Computed values

Formula  System  Theory  Remark  ΔE$_{elec}$ of the reactant complex vs. separated reactants [kJ/mol]  E$_{elec}$ rel. to isolated reactants (TS1, Si-F formation/H transfer) [kJ/mol]  Electronic energy ΔE of the addition intermediate referenced to the free reactants [kJ/mol]  ΔE(TS2, Si–C cleavage + H transfer) vs. separated reactants [kJ/mol]  ΔE$_{elec}$ of the product complex vs. separated reactants [kJ/mol]
the aqueous cleavage of the Si-C bond of SiF3-C(SiH3)3 (a cluster model of SiC or SiCO) by HF  3 further explicit waters, etchant at 1 mol/L, associative path  ωB97M-V/SMD//B3LYP-D4  this method missed its lab check  -19.5  -15.2  -53.0  81.2  -126.2